Simulation summary

compound & method & remark & result \\
\hline
amorphous Fe77P15B8 & DFT (r2SCAN) & a learned potential made the glass & elastic modulus (E) 145.834 GPa \\
Zr–Al–Si glass (57 at.% Zr, 8 at.% Al and 35 at.% Si) & DFT (r2SCAN) & a learned potential made the glass; the density missed its lab check & elastic modulus (E) 124.743 GPa; mean coordination by solid-angle shells 11.703; mean bond length by solid-angle shells 3.007 Å \\
amorphous Cu70Mo30 & DFT (r2SCAN) & a learned potential made the glass & elastic modulus (E) 97.163 GPa \\
Fe–Ge–B glass (71 at.% Fe, 6 at.% Ge and 23 at.% B) & DFT (r2SCAN) & a learned potential made the glass & elastic modulus (E) 153.853 GPa \\
amorphous Ta52Ni48 & DFT (r2SCAN) & a learned potential made the glass & elastic modulus (E) 134.205 GPa \\
amorphous Ni48Mo22Si21P9 & DFT (r2SCAN) & a learned potential made the glass & elastic modulus (E) 153.299 GPa \\
Fe–B–P glass (68 at.% Fe, 13 at.% B and 19 at.% P) & DFT (r2SCAN) & a learned potential made the glass & elastic modulus (E) 126.827 GPa \\
amorphous Fe73Si14Zr13 & DFT (r2SCAN) & a learned potential made the glass; the density missed its lab check & elastic modulus (E) 121.134 GPa; mean coordination by solid-angle shells 12.495; mean bond length by solid-angle shells 2.664 Å \\
Fe–P glass (77 at.% Fe and 23 at.% P) & DFT (r2SCAN) & a learned potential made the glass & elastic modulus (E) 134.869 GPa \\
Zr–Nb–Ta glass (50 at.% Zr, 29 at.% Nb and 21 at.% Ta) & DFT (r2SCAN) & a learned potential made the glass & elastic modulus (E) 63.412 GPa \\
Ca–Ni–Zr–B glass (45 at.% Ca, 22 at.% Ni, 20 at.% Zr and 13 at.% B) & DFT (r2SCAN) & a learned potential made the glass; the density missed its lab check & elastic modulus (E) 27.620 GPa; mean coordination by solid-angle shells 11.483; mean bond length by solid-angle shells 3.217 Å \\
amorphous Ni68Si27Ta5 & DFT (r2SCAN) & a learned potential made the glass; the density missed its lab check & elastic modulus (E) 131.134 GPa \\
Fe–Sc–B glass (59 at.% Fe, 12 at.% Sc and 29 at.% B) & DFT (r2SCAN) & a learned potential made the glass; the density missed its lab check & elastic modulus (E) 147.363 GPa; mean coordination by solid-angle shells 11.770; mean bond length by solid-angle shells 2.496 Å \\
W–Al–Hf–Si glass (45 at.% W, 25 at.% Al, 15 at.% Hf and 15 at.% Si) & DFT (r2SCAN) & a learned potential made the glass; the density missed its lab check & elastic modulus (E) 155.882 GPa; mean coordination by solid-angle shells 12.173; mean bond length by solid-angle shells 2.848 Å \\
Ni–Zr–Cu glass (59 at.% Ni, 34 at.% Zr and 7 at.% Cu) & DFT (r2SCAN) & a learned potential made the glass; the density missed its lab check & elastic modulus (E) 91.097 GPa; mean coordination by solid-angle shells 11.883; mean bond length by solid-angle shells 2.761 Å \\
amorphous Co38Fe37B25 & DFT (r2SCAN) & a learned potential made the glass & elastic modulus (E) 179.802 GPa \\
Ni–Al–Si glass (60 at.% Ni, 28 at.% Al and 12 at.% Si) & DFT (r2SCAN) & a learned potential made the glass & elastic modulus (E) 145.844 GPa \\
Co–Hf glass (85 at.% Co and 15 at.% Hf) & DFT (r2SCAN) & a learned potential made the glass; the density missed its lab check & elastic modulus (E) 145.418 GPa; mean coordination by solid-angle shells 12.490; mean bond length by solid-angle shells 2.597 Å \\
Fe–Ta–B–P glass (60 at.% Fe, 6 at.% Ta, 10 at.% B and 24 at.% P) & DFT (r2SCAN) & a learned potential made the glass; the density missed its lab check & elastic modulus (E) 137.845 GPa; mean coordination by solid-angle shells 11.180; mean bond length by solid-angle shells 2.501 Å \\